Simulation summary

Q: What does LDA give for a neutral In interstitial in Au₄In₂Sb (space group P2₁/m, No. 11) (28-atom cell, from the pure elements) (remark: doubtful: it includes the strain energy of another functional's geometry)?
A: The formation energy is 0.06 eV.

Q: What does r²SCAN give for a neutral H interstitial in HfPt6Cu (space group P4/mmm) (32-atom cell, from the pure elements)?
A: The formation energy is 0.27 eV.

Q: What does PET-OMAD-S (machine-learned potential) give for a neutral missing S atom (site 4 of 4) in TaMo₂SnS₈ (space group P6̄m2, No. 187) (36-atom cell, from the pure elements) (remark: doubtful: it includes the strain energy of another functional's geometry)?
A: The formation energy is 3.30 eV.

Q: What does r2SCAN+D3(BJ) give for a neutral Pt vacancy in Ba6Pt2Au (space group P-31m) (27-atom cell, from the pure elements) (remark: doubtful)?
A: The formation energy is 1.99 eV.